Calculated properties

trigonal Mn1 Te4 Ti1 in P-3m1, +3% equibiaxial strain in (0001); DFT-LDA; total magnetic moment per atom: 0.42 μ_B/atom
rhombohedral Al3 Ga1 Mn3 O12 Y1 in R-3, ↑↑↓; PBEsol+SOC; total magnetic moment per atom: 0.20 μ_B/atom
ErZn5 in P6/mmm; PBEsol+SOC; total magnetic moment per atom: 0.39 μ_B/atom
monoclinic Fe2 Ni3 Pd3 in Pm, (001) biaxial strain, ε∥ = +1.5%, ε⊥ = 0; TASK; total magnetic moment per atom: 1.17 μ_B/atom
CoAuAgSn2 in P3m1, spins alternating (10-11) planes; GGA-PBEsol; total magnetic moment per atom: 0.00 μ_B/atom
orthorhombic Cu1 O3 Si1 in Pmma; rev-vdW-DF2 (remark: not the ground state); total magnetic moment per atom: 0.20 μ_B/atom
trigonal Cr1 Mo2 O8 in P-3m1; TASK; total magnetic moment per atom: 0.18 μ_B/atom
orthorhombic Pt1 U1 in Cmcm, (001) biaxial strain, ε∥ = +3.6%, ε⊥ = 0; GGA-PBEsol (remark: doubtful: a label or description may not fit the structure that was computed); total magnetic moment per atom: 0.62 μ_B/atom [measured: unstrained Pt1 U1 (CrB type, Cmcm): saturation moment per atom = 0.113 μB]
tetragonal Cu2 S4 V1 Zn1 in I-42m; r²SCAN; total magnetic moment per atom: 0.12 μ_B/atom
rhombohedral Fe1 Hf1 Li1 O6 Sn1 in R3; r²SCAN+rVV10 (remark: not the ground state); total magnetic moment per atom: 0.50 μ_B/atom
monoclinic Ag1 Co2 Ni1 in P21/m; r²SCAN; total magnetic moment per atom: 1.08 μ_B/atom
tetragonal C1 Cr1 Fe2 Sn1 in P4/mmm, +2% equibiaxial strain in (001); rVV10; total magnetic moment per atom: 0.80 μ_B/atom
tetragonal Au4 Fe1 Mn1 Zn2 in P4/mmm; GGA-PBEsol; total magnetic moment per atom: 0.86 μ_B/atom
tetragonal Co6 Pd1 Pt1 in P4/mmm, +2.4% uniaxial deformation along [110]; GGA-PBEsol; total magnetic moment per atom: 1.39 μ_B/atom
hexagonal Co4 Ni3 Pd1 in P-6m2; GGA-PBEsol; total magnetic moment per atom: 1.12 μ_B/atom
triclinic Cr1 Ni2 S4 in P-1, same cell size and shape as CrV2S4; r²SCAN; total magnetic moment per atom: 0.29 μ_B/atom